Simulation summary

[HISS] monoclinic HfO2 (space group P2_1/c), defect pair of an Al atom occupying a Hf lattice site and the H interstitial, net spin 1 μB at charge +1 and 0 μB at charge 0 (remark: the same atoms are lower as another defect; the host also self-traps holes; such barriers missed their lab check, and real ones can be far lower): ΔEb for hole capture, q = 0 (classical, from potential energy curves along the configuration coordinate) = 0.03 eV, Marcus-theory energy barrier to hole capture, initial charge 0 = 0.03 eV
[HSE06] β-Si3N4 (space group P6_3/m), N interstitial, net spin 1 μB at charge -2 and 0 μB at charge -3, in a metastable form at charge -2 (remark: one charge is never the lowest (negative U); an unsure charge correction; such barriers missed their lab check, and real ones can be far lower): ΔEb for electron capture, q = -2 (classical, from potential energy curves along the configuration coordinate) = 1.92 eV